1. Ba₄CaZr₅O₁₅ in Cmmm, +2% uniaxial strain along [001]: rigid-ion Morse (force field) E_strained − E_unstrained 5.956 meV per atom, uniaxial stress (+ tensile, − compressive) 6.307 GPa
2. MnNiTi₂O₆ in R3, +2.25% shear strain between [11-20] and [0001]: PET-OMat-S (machine-learned potential) E_strained − E_unstrained 1.109 meV per atom, τ 1.441 GPa
3. In₄S₃Se₃ in R32, -1.2% biaxial strain in the (10-10) plane: DFT-r2SCAN E_strained − E_unstrained 2.191 meV per atom, half-trace of the in-plane stress tensor (compression negative) -1.215 GPa
4. Cd₆Te₅Se in P31m, +1.6% biaxial strain in the (0001) plane: bond-order (force field) E_strained − E_unstrained 3.869 meV per atom, half-trace of the in-plane stress tensor (compression negative) 1.165 GPa
5. Ca₄HfN₄ in P1̄, -1% biaxial strain in the (100) plane: PET-OMat-S (machine-learned potential) E_strained − E_unstrained 1.670 meV per atom, half-trace of the in-plane stress tensor (compression negative) -1.574 GPa
6. In₂AlP₂Sb in I4̄m2, +0.75% biaxial strain in the (001) plane: DFT-r2SCAN E_strained − E_unstrained 0.842 meV per atom, half-trace of the in-plane stress tensor (compression negative) 0.682 GPa
7. K₂PdCl₄ in P4/mmm, +3.6% biaxial strain in the (100) plane: DFT-r2SCAN E_strained − E_unstrained 6.286 meV per atom, half-trace of the in-plane stress tensor (compression negative) 1.049 GPa
8. TiHfO4 in F-43m, +1% biaxial strain in the (001) plane: PET-MAD-S 1.6 (machine-learned potential) E_strained − E_unstrained 0.715 meV per atom, half-trace of the in-plane stress tensor (compression negative) 0.429 GPa
9. InSe in R3m, +1.5% biaxial strain in the (0001) plane: PBE+D3(BJ) E_strained − E_unstrained 2.563 meV per atom, half-trace of the in-plane stress tensor (compression negative) 1.067 GPa
10. MnFe₂Co in Pmmm, -2.25% uniaxial strain along [100]: MEAM (force field) E_strained − E_unstrained 1.873 meV per atom, uniaxial stress (+ tensile, − compressive) -2.359 GPa
11. Au₄PbBi in F4̄3m, +1.6% biaxial strain in the (001) plane: DFT-PBE (remark: doubtful) E_strained − E_unstrained 1.218 meV per atom
12. Zn5Se2Te3 in I-4m2, -1.5% uniaxial strain along [001]: DFT-PBE E_strained − E_unstrained 0.841 meV per atom, uniaxial stress (+ tensile, − compressive) -0.619 GPa
13. Ba₂ZrTiO₆ in Pmm2, -0.75% biaxial strain in the (001) plane: MACE-MPA-0 (machine-learned potential) E_strained − E_unstrained 1.523 meV per atom, half-trace of the in-plane stress tensor (compression negative) -2.265 GPa
14. Na2LaNdO4 in I-4m2, +2% uniaxial strain along [110]: MACE-MPA-0 (machine-learned potential) E_strained − E_unstrained 2.774 meV per atom, uniaxial stress (+ tensile, − compressive) 2.755 GPa
15. BaCaTi₂O₆ in P4/mmm, +4.5% biaxial strain in the (001) plane: DFT-PBE (remark: doubtful: it includes the strain energy of another functional's geometry) E_strained − E_unstrained 22.38 meV per atom
16. NiO, 2D sheet, -2% biaxial strain in its plane: rigid-ion Morse (force field) E_strained − E_unstrained 18.70 meV per atom, average in-plane stress (tensile positive) -3.971 N/m
17. gamma-Ca₂SiO₄, -4.5% biaxial strain in the (001) plane, other dimensions held: CHGNet 0.3.0 (machine-learned potential) E_strained − E_unstrained 34.73 meV per atom, half-trace of the in-plane stress tensor (compression negative) -9.696 GPa
18. MnCu₇Sb₄ in Amm2, +2% uniaxial strain along [001], other dimensions held: PET-OMat-S (machine-learned potential) E_strained − E_unstrained 3.114 meV per atom, uniaxial stress (+ tensile, − compressive) 2.905 GPa
19. chalcopyrite AgAlTe₂, +3% uniaxial strain along [100], other dimensions held: PET-OMAD-S (machine-learned potential) E_strained − E_unstrained 5.055 meV per atom, uniaxial stress (+ tensile, − compressive) 1.764 GPa
20. CoCu5Sn6 in P-3m1, -2% uniaxial strain along [1-100]: PET-OMat-S (machine-learned potential) E_strained − E_unstrained 1.554 meV per atom, uniaxial stress (+ tensile, − compressive) -1.254 GPa
21. Cd4Zn2S3Se3 in P3m1, +1.5% shear strain between [11-20] and [0001]: Stillinger-Weber (force field) E_strained − E_unstrained 0.545 meV per atom, τ 0.479 GPa
22. CdZn₂Te₃ in C222₁, +0.75% biaxial strain in the (100) plane: bond-order (force field) E_strained − E_unstrained 0.605 meV per atom, half-trace of the in-plane stress tensor (compression negative) 0.439 GPa
23. MnFe2Ni9 in Cmmm, -0.8% biaxial strain in the (001) plane: MEAM (force field) E_strained − E_unstrained 1.148 meV per atom, half-trace of the in-plane stress tensor (compression negative) -2.063 GPa
24. Mg4SeTe3 in Cm, -1.5% biaxial strain in the (001) plane: DFT-PBEsol E_strained − E_unstrained 2.203 meV per atom, half-trace of the in-plane stress tensor (compression negative) -0.748 GPa
25. LuNbS6, sheet, +3% uniaxial strain in its plane, at right angles to a shortest lattice vector: PET-MAD-S 1.6 (machine-learned potential) E_strained − E_unstrained 5.186 meV per atom, in-plane uniaxial stress (+ tensile, − compressive) 2.311 N/m
26. PtPdSi₂ in P2₁/m, -3% biaxial strain in the (010) plane, other dimensions held: PET-OMat-S (machine-learned potential) E_strained − E_unstrained 32.48 meV per atom, half-trace of the in-plane stress tensor (compression negative) -12.27 GPa
27. GaN, -1% biaxial strain in the (0001) plane: GFN1-xTB (tight binding) E_strained − E_unstrained 1.773 meV per atom, half-trace of the in-plane stress tensor (compression negative) -2.223 GPa
28. Sc₂ZrAs₂Se₂ in Pmmm, +1.5% biaxial strain in the (010) plane: PET-OMat-S (machine-learned potential) E_strained − E_unstrained 6.545 meV per atom, half-trace of the in-plane stress tensor (compression negative) 2.935 GPa
29. InGaAl₂O₆ in R3, -0.8% uniaxial strain along [0001]: SevenNet-l3i5 (machine-learned potential) E_strained − E_unstrained 0.552 meV per atom, uniaxial stress (+ tensile, − compressive) -2.183 GPa
30. Ta₂TiVC₄ in P2/m, +2% biaxial strain in the (001) plane: MACE-MPA-0 (machine-learned potential) E_strained − E_unstrained 15.15 meV per atom, half-trace of the in-plane stress tensor (compression negative) 11.36 GPa
31. Fe₃Co₂Ni₇ in Amm2, +2% uniaxial strain along [001]: MEAM (force field) E_strained − E_unstrained 3.096 meV per atom, uniaxial stress (+ tensile, − compressive) 4.296 GPa
32. Ga2AlAsSb2 in P3m1, +1% biaxial strain in the (0001) plane: SevenNet-l3i5 (machine-learned potential) E_strained − E_unstrained 1.327 meV per atom, half-trace of the in-plane stress tensor (compression negative) 0.749 GPa